crystal	symmetry	theory	remark	E<sub>f</sub> [eV atom⁻¹]	experiment
SnGaAuSe<sub>4</sub>	I-4	DFT (r2SCAN)	-	-0.41	-
AlAuS<sub>2</sub>	I-42d	DFT (r2SCAN)	-	-0.73	-
Ag<sub>3</sub>AuSr<sub>4</sub>	Pmm2	DFT (r2SCAN)	-	-0.43	-
NiPtFe<sub>6</sub>	Fm-3m	BEEF-vdW	doubtful: it includes the strain energy of another functional's geometry	0.02	-
CdGa4P4S	R3m	DFT (PBEsol)	-	-0.43	-
FeSi	Pm-3m	RPA@PBEsol	doubtful: it includes the strain energy of another functional's geometry	-0.29	FeSi (P213): formation enthalpy -80.3 kJ/mol (298 K)
enargite-type copper selenophosphate	-	DFT-LDA	doubtful: it includes the strain energy of another functional's geometry	-0.13	-
Al<sub>3</sub>Ni<sub>4</sub>MgCa<sub>2</sub>	P-4m2	LAK	doubtful: it includes the strain energy of another functional's geometry	-0.26	-